According to PET-OMat-S (machine-learned potential), MgCu2SiS2TeSe [Cc, No. 9] has a mean atomic volume of 22.3 Å^3/atom.
According to r²SCAN, MnCu4Sn [R3m, No. 160] has a heat of formation of -0.04 eV/atom.
At the RPA@r2SCAN level, V6PdPt [Pm-3, No. 200] shows a heat of formation of -0.32 eV/atom.
According to r2SCAN+D3(BJ), eriochalcite (H4CuO2Cl2) (remark: doubtful) has a hole effective mass mh* harmonically averaged over directions of 3.645 m₀.
According to DFT-LDA, CaRhH6 [R-3m, No. 166] (remark: doubtful: it includes the strain energy of another functional's geometry) has a heat of formation of -0.42 eV/atom.
At the r²SCAN level, Hf2TiSiO8 [P2/m, No. 10] (at 3 GPa) shows a theoretical bandgap energy of 2.56 eV.
At the MS1 level, BiSbO2Se [Cmmm, No. 65] (-2.25% biaxial strain in the (001) plane) shows a theoretical bandgap energy of 0.00 eV.
At the MACE-MPA-0 (machine-learned potential) level, Hf5C4O [R-3m, No. 166] shows an elastic tensor component C44 of 150.2 GPa, a ν (Hill average) of 0.229, a longitudinal wave velocity of the polycrystalline aggregate of 5.998 km/s, a speed of sound (shear waves, polycrystal) of 3.558 km/s and a Debye characteristic temperature from elastic data of 506.4 K.
At the LDA (VWN) level, Mg2HgBeTe4 [P3m1] shows an average electron effective mass of 0.09 m₀.
According to GGA-PBEsol, Mo3Ru2Cu3 [R32, No. 155] has a mean atomic volume of 13.6 Å^3/atom.
According to HISS, Lu4ZrAg5 [P4/mmm, No. 123] has a theoretical bandgap energy of 0.00 eV.
At the GGA-PBEsol level, Mo2RhAl [P4/mmm, No. 123] shows a heat of formation of -0.16 eV/atom.
According to GGA-PBEsol, V2Ag5 [I4/mmm] (on the lattice of Ti2Ag5) has a mean NN distance of 2.757 Å and an average V-site bond length (12 nearest neighbors) of 2.754 Å.
According to r²SCAN, ordered Mg0.5Zn0.5La2Ag [R-3m, No. 166] (+1% uniaxial strain along [0001]) has a mean atomic volume of 28.5 Å^3/atom.
According to r2SCAN+SOC, Na2TiN2 [P-3m1] has a heat of formation of -0.74 eV/atom.
According to rVV10, ordered HfS1.5Te0.5 [P3m1, No. 156] has an elastic tensor component C33 of 42.64 GPa, an elastic tensor component C44 of 9.77 GPa and a ν (Hill average) of 0.245.
At the r2SCAN+D3(BJ) level, C10H10Br4 [P21/c, No. 14] (at 2 GPa) shows a theoretical bandgap energy of 2.95 eV.
At the HSE level, YSiGe [P6/mmm] shows a DOS within ~0.4 eV of EF of 0.460 states/eV per atom.
According to SCAN, SnTi3C2Se2 [P3m1, No. 156] has a DOS within ~0.2 eV of EF of 0.366 states/eV per atom.
At the mBEEF level, Ca2TaO3 [Immm, No. 71] shows a DOS within ~0.2 eV of EF of 0.418 states/eV per atom.
According to HSE, Ir2GeSi [P4/nmm] has a DOS within ~0.2 eV of EF of 0.484 states/eV per atom.
At the OFR2 level, ZnPb4Se2Te3 [C2/m, No. 12] (on the lattice of ZnHg4Se2Te3) shows a DOS within ~0.2 eV of EF of 0.049 states/eV per atom.
At the vdW-DF2 level, Al2SSeTe [Cm] (remark: without LO-TO splitting) shows a highest Γ-point phonon frequency of 382 cm^-1.
According to r2SCAN+rVV10, W3Se2Te4 [P3m1, No. 156] (-1.6% uniaxial strain along [1-100]) has an a-axis length of 3.418 Å, a unit cell dimension c of 21.59 Å, a crystal density of 9.186 g/cm³, a mean NN distance of 2.652 Å, a shortest bond length from Se to its first coordination sphere of 2.553 Å and a longest Se–neighbour distance in the first coordination sphere of 2.568 Å.